Computed values

Within DFT (PBEsol), the point defect H<sub>i</sub> (q = 0) in tetragonal ditungsten boride (W<sub>2</sub>B) (I4/mcm, #140) (cell size N<sub>atoms</sub> = 24) is found to have a density of states N(E) averaged over approximately E<sub>F</sub> ± 0.4 eV of 0.521 states/eV per atom. Cl substituting for Se (site 1 of 6) in TiSnPtSe6 (P3m1) (1 in 24) was studied in DFT (PBE), where its density of states N(E) averaged over approximately E<sub>F</sub> ± 0.4 eV equals 0.306 states/eV per atom.